Computed values

compound, space group, system, theory, remark, result
hexagonal close-packed elemental ruthenium, -, -, DFT (r2SCAN), not checked against measurements, AFS (sum of spin-up and spin-down) 66.4 Å⁻²; mean Fermi velocity vF 7.60 ×10⁵ m/s; N(EF) 0.770 states/(eV atom)
YRh3C, Pm-3m, r2SCAN structure, r2SCAN + SOC + Boltzmann transport with a constant mean free path, the same calculation in r2SCAN missed its lab check; the mean Hall coefficient's sign depends on the scattering that is assumed, ordinary low-field Hall coefficient RH at 295 K (negative for electrons) -10.5 ×10⁻¹⁰ m³/C
hydroxylated m-ZrO2(-111) with 4.5 × 10¹⁴ bridging OH/cm², -, "reaction [C5H13O2Si]* + Hf(NMe2)4 → NMe2* + [C5H13O2Si]Hf(NMe2)3* (Hf(NMe2)4 = tetrakis(dimethylamido)hafnium) at a full inhibitor layer of trimethoxy(propyl)silane (bound by Si(nPr)(OMe)3 + H* → SiC5H13O2* + CH4O; 2.3 per nm²), lateral cell area 1.33 nm², under 10 Pa of gas", transition-state theory on optB88-vdW//r2SCAN+rVV10, "not checked against measurements; from a constrained structure, not a true saddle; with estimated vibrations", log10(k/s⁻¹) from the adsorbed state at 250 °C -31.4
SiF3CH3(a) → CH3(a) + SiF3(a) at the Si-terminated Mo3Si(110) surface, -, -, harmonic transition-state theory on optB88-vdW//rev-vdW-DF2, the same calculation in rev-vdW-DF2 missed its lab check on barriers; DFT didn't follow the whole path, "log10(kf/s⁻¹) at 200 °C -0.5; log10(kf/s⁻¹) at 300 °C 1.4; log10(kf/s⁻¹) at 400 °C 2.8; log10 of the reverse rate constant in s⁻¹ at 300 °C, per site at unit coverages -0.7; log10 of the reaction probability per gas-surface collision at 300 °C -10.9"
SnI3 → SnI2 + I (gas phase), -, -, PBE0-D3(BJ)//ωB97X-D3(BJ), not checked against measurements, "bond strength (BDE, 0 K) 1.15 eV"
SiCl adsorbate on Si-terminated RhSi(011) with the MnP structure (lattice axes b < a < c), -, -, RPBE//rev-vdW-DF2, the same calculation in rev-vdW-DF2 missed its lab check, "formation energy relative to SiH4(g), HCl(g) and H2(g) -1.18 eV"
P42/nmc tetragonal ZrO2 containing 12.5% lutetium and 12.5% tantalum on the metal sites, -, "zero pressure, one Zr24Lu4Ta4O64 SQS", hybrid DFT (HSE06), the same calculation in r2SCAN+rVV10 missed its lab check, mean static dielectric constant at fixed strain 38.4; smallest eigenvalue of the static εr tensor at zero strain change 22.4; intermediate principal value of the clamped static dielectric tensor 44.9; highest principal static k value at fixed strain 47.8
anatase titanium(IV) oxide, -, "V_{O}-V_{Ti}, charge -1, spin 1/2, about Cs symmetry, nucleus: O with 3 Ti at 1.93 to 2.00 Å, 2.66 Å from the atom with the most spin, mean of 2 alike", r2SCAN on HSE06 geometries, this charge is never the stable one, e²qQ/h for ¹⁷O -1.06 MHz; net unpaired spin inside the atomic Voronoi polyhedron 0.052 electrons
Al7BN8, "Cm, #8", "Y_{Al} center, ordered alloy, Wyckoff 4b, NN: 4 N, d_avg = 1.90 Å, Δμi = 0 vs. pure elements", r2SCAN with HSE06 band edges, not converged with the cell's size; not checked against measurements, formation energy (EF = Eg/2) 1.44 eV; stable charge state q at midgap EF 0.00 e
c-elemental silicon, -, "Al_{Si}-Ga_{Si}, charge -1, spin 1/2, about C3v symmetry, nucleus: Si with 4 Si at 2.35 to 2.36 Å, 5.83 Å from the atom with the most spin, mean of 3 alike", hybrid DFT (HSE06), -, net unpaired spin inside the atomic Voronoi polyhedron 0.013 electrons; local s-channel spin population (PAW-sphere projection) 0.001 electrons; spin-up minus spin-down p occupation in the atom's PAW sphere 0.005 electrons
oxygen interstitial (O_i) in amorphous In-Ga oxide with In:Ga = 1:2, -, "peroxide-type site, coordination in charge state 0: O_a (Ga 1.83 Å, In 2.26 Å), O_b (In 2.14 Å, In 2.45 Å)", HSE06 (relaxed in HSE06), "a learned potential made the glass; not checked against measurements, and a related check on crystals missed; one site in one model; includes a lasting rearrangement of the glass", effective Hubbard correlation energy U of the defect -0.62 eV
zinc-blende cadmium(II) sulfide, "F-43m, #216", Zn_{i} center, HSE06 + a hydrogenic model with r2SCAN's band mass, a lower state may be missing; this method missed its lab check, transition level ε(2+/+) measured from the VBM 2.00 eV; transition level ε(2+/+) measured down from the CBM 0.11 eV; transition level ε(+/0) measured from the VBM 2.08 eV; transition level ε(+/0) measured down from the CBM 0.03 eV
bare TiN(100), -, "(benzene)(1,3-cyclohexadiene)ruthenium adsorbed on a full inhibitor layer of aniline (bound by aniline → C6H6N* + ½ H2; 4.5 per nm²), 1.78 nm² cell", transition-state theory on optB88-vdW//r2SCAN+rVV10, not checked against measurements; with estimated vibrations, log10 of the molecular desorption rate constant in s⁻¹ at 150 °C 10.9; log10 of the molecular desorption rate constant in s⁻¹ at 250 °C 12.3
gas-phase dissociative ionization e⁻ + Co(acac)2 → Co(acac)⁺ + acac + 2 e⁻, -, acac: acetylacetonato, B2GP-PLYP-D3(BJ)//ωB97X-D3(BJ), not checked against measurements, thermochemical threshold at 0 K 11.29 eV
Li on free-standing graphene with an O_4 divacancy (O substituting rim carbons), -, -, RPBE on r2SCAN+rVV10 geometries, the same calculation in r2SCAN+rVV10 missed its lab check, "binding strength at the deepest site, measured from the isolated atom (positive if bound) 2.25 eV; energy of the lowest-energy site referenced to the adatom on the pristine sheet -1.22 eV"
N on O's site in amorphous In-Ga oxide (In:Ga = 1:1), -, "at an O site originally bonded to Ga at 1.82 Å, Ga at 2.01 Å, In at 2.16 Å, In at 2.20 Å", HISS, "a learned potential made the glass; not checked against measurements, and a related check on crystals missed; a single hole may be bound too weakly; one site in one model; includes a lasting rearrangement of the glass", effective Hubbard correlation energy U of the defect -0.77 eV
am-Al2O3 with a surface F concentration of 7.2 at./nm², -, "N atom (bonded to 2 C and Si; one of 2 alike) of intact adsorbed SiH(NMe2)3, coverage 0.90 × 10¹⁴ cm⁻²", r2SCAN ΔSCF on r2SCAN+rVV10 geometries, "not checked against measurements; one small patch, and a learned potential made the glass; the surface is metastable, as it has a lower form", "shift in nitrogen 1s binding energy from that of nitrogen bonded to 2 C and Si in tris(dimethylamino)silane vapour 1.23 eV; N 1s core-level shift in the initial-state approximation, referenced to N bonded to 2 C and Si in gaseous HSi(NMe2)3 1.92 eV; final-state (screening) part of the N 1s shift (relative to N bonded to 2 C and Si in gaseous SiH(NMe2)3) -0.69 eV"
(101) interface between twin-related β-Ga2O3 domains, -, -, hybrid DFT (HSE06), not checked against measurements, work of separation (W_sep) 2.69 J/m²
"a-InGaZnO4 (low density, 5.53 g/cc)", -, "O atom (bonded to 2 In and 1 Zn; 3.09 Å from the defect) at an O vacancy holding one H (charge +1; as H on metal; the missing O was bonded to 4 In; nearest metals In at 2.2 Å, In at 2.3 Å, In at 2.5 Å, In at 2.5 Å and Ga at 3.5 Å)", LAK on r2SCAN geometries, such values missed their lab check; a learned potential made the glass, C_Q(¹⁷O) 4.78 MHz
clean RuAl(110) surface, -, "surface Al atom (bonded to 6 Ru and 2 Al, and to N and Si of the adsorbate; 0.2 Å above the adsorbate-free surface's top heavy atom) beside reacted SiH3(NMe2) (split into C2H7NSi (on Al and Ru) and 2 × H (on Ru)), coverage 1.00 × 10¹⁴ cm⁻²", PBEsol ΔSCF on r2SCAN+rVV10 geometries, "its lab check passed, but had no case like this; other products may be lower", XPS chemical shift of Al 2p3/2 from the substrate component 0.61 eV
an isolated pair of neutral He and Br atoms, -, "lowest electronic state found, head-on collision, by centre-of-mass energy", scalar-relativistic Hartree-Fock, not checked against measurements, turning-point distance for a collision energy of 1000 eV 0.237 angstrom; turning-point distance for a collision energy of 3000 eV 0.1356 angstrom
amorphous SiO2 with one OH group to six Si (modelled as Si36O75H6), -, one CO2 molecule, rev-vdW-DF2 on r2SCAN+rVV10 geometries, not checked against measurements; the glass is a bond-switching model, "solution energy E_sol at the lowest-energy site (gas-phase reference, negative = bound, median over 5 simulation cells) -0.39 eV"
baddeleyite-type hafnium dioxide, -, "Si_{Hf} center, overall spin moment 1 μB when the defect charge is +1, 0 μB when it is 0", DD-r2SCAN, -, generalised configuration coordinate offset ΔQ between the +1 and 0 charge states 3.41 amu^½ Å; largest atomic displacement between the +1 and 0 charge states 0.28 angstrom
gaseous SiMeF⁺, -, "doublet, cation of: fluoro(methyl)silicon", ωB97X-D3(BJ), -, ZPE 1.044 eV; harmonic wavenumber of the lowest-frequency vibration 120 1/cm; maximum harmonic wavenumber ν̃_max 3191 1/cm